We ran DFT (PBEsol) on a single Co adatom on Au-substituted Cu(111) (Au in 1/4 of the top layer) (remark: the same calculation in r2SCAN+rVV10 missed its lab check on metal adatoms; the added element's arrangement is assumed) and found that its energy of adsorption from the free atom (negative for stable adsorption) is -3.292 eV.
When a single Ag adatom on Ir(111) under 1.5% of biaxial compression is calculated with RPBE (remark: the same calculation in r2SCAN+rVV10 missed its lab check on metal adatoms), the energy of adsorption from the free atom (negative for stable adsorption) is -2.015 eV.